DFT results

With r²SCAN+rVV10, we obtain for a Si atom (in C2H6Si; bonded to 2 C, and to 2 Ru of the surface) of reacted SiMe3Cl (split into C2H6Si (on Ru), CH3 (on Ru) and Cl (on Al and Ru)) on bare RuAl (110) substrate (at a coverage of 1.00/nm²) (remark: other products may be lower) a Si-C bond distance of 1.89 angstrom, a shortest Si–Ru_surf bond distance of 2.37 angstrom, a longest Si–Ru bond length to the surface of 2.42 angstrom and a z coordinate relative to the highest non-hydrogen atom of the slab without adsorbate of 2.1 angstrom.
With rev-vdW-DF2, we obtain for substitutional Si at a site 2.3 Å below the Pd(111) surface (remark: this method missed its lab check on pure metals) a substitutional formation energy E_form (Si supplied by solid silicon, Pd removed to solid palladium) of -2.01 eV and an energy change on moving the impurity to this site from an equivalent site 4.5 Å below the surface of -0.07 eV.
With PBEsol ΔSCF on r²SCAN+rVV10 geometries, we obtain for a C atom (in C5HF6O2, which has no bond to the surface; bonded to H and 2 C) of reacted hexafluoroacetylacetone (enol) (split into C5HF6O2 (with no bond to the surface) and H (on N)) on a-Si3N4 with 4.3 NH2/nm² and 4.3 NH/nm² (at a coverage of 0.86/nm²) (remark: not checked against measurements; one small patch, and a learned potential made the glass; the surface is metastable, as it has a lower form; other products may be lower) a C 1s BE shift from C bonded to H and 2 C in Hhfac vapor of -3.34 eV.
Calculations on a P interstitial defect in monoclinic HfO2 with r²SCAN with HSE06 band edges (remark: a lower state may be missing) yield a most positive stable charge of 5 e and a lowest charge state that is stable of -3 e.
Calculations on a self-supporting film (orientation (111), thickness 1.89 nm) of Al-Sc compound Al3Sc (#221) (8 atomic planes, ordered array of 3.5 N adatoms per nm² on the upper surface, at 300 K, current flow in the [10-1] direction, resolved by projecting onto atom-centered spheres) with r²SCAN yield a proportion of the total ballistic conductance G_bal in the nitrogen adlayer of 2.1 %, a relative contribution of atomic layer 1 from the top (aluminum and scandium) to the ballistic conductance of 9.7 %, a relative contribution of atomic layer 2 from the top (aluminum and scandium) to the ballistic conductance of 12.2 %, a relative contribution of atomic layer 3 from the top (aluminum and scandium) to the ballistic conductance of 11.4 %, a relative contribution of atomic layer 4 from the top (aluminum and scandium) to the ballistic conductance of 11.5 % and a relative contribution of atomic layer 5 from the top (aluminum and scandium) to the ballistic conductance of 10.7 %.
Calculations on the RuO(OH)* fragmentation step giving RuO* + OH* on an Ru(0001) slab with rev-vdW-DF2 yield a transition-state Ru–O bond length for the bond being broken of 2.83 angstrom, a TS imaginary mode frequency with a frozen slab (absolute value) of 100 cm-1, a net Bader charge of the adsorbate at the transition state of -0.83 e and a ΔE_ZPE‡ for the forward reaction of -0.03 eV.
With scalar-relativistic r²SCAN, we obtain for an isolated neutral Cs–Bi atom pair (lowest-energy spin-unrestricted solution found) a spin-squared expectation value ⟨S²⟩ at 0.9 Å of 6.01, a spin-squared expectation value ⟨S²⟩ at 1 Å of 0.00, a spin-squared expectation value ⟨S²⟩ at 1.1 Å of 0.00, a spin-squared expectation value ⟨S²⟩ at 1.2 Å of 0.00, a spin-squared expectation value ⟨S²⟩ at 1.3 Å of 0.00 and a spin-squared expectation value ⟨S²⟩ at 1.4 Å of 0.00.
Calculations on Pbcn-phase HfO2 with Y and Nb substituting 6.25% and 6.25% of the cations, respectively (no applied stress, one SQS realization with cell contents Hf28Y2Nb2O64) with r²SCAN+rVV10 yield an effective coordination number of yttrium of 5.8, a mean bond length around Y of 2.222 angstrom, an effective coordination number of hafnium of 5.8, a mean bond length around Hf of 2.080 angstrom, an effective coordination number of niobium of 5.5 and a mean bond length around Nb of 1.983 angstrom.